{"formula": "CF2/W2N(001) (clean surface, tetragonal β-Mo2N-type phase)", "case": "associative (non-dissociative) adsorption at 0.68 nm⁻²", "xc": "rev-vdW-DF2", "remark": "the surface is metastable, as it has a lower form; at best metastable, as a reacted form is lower in r2SCAN+rVV10", "shortest adsorbate–surface C–W distance [angstrom]": 2.05}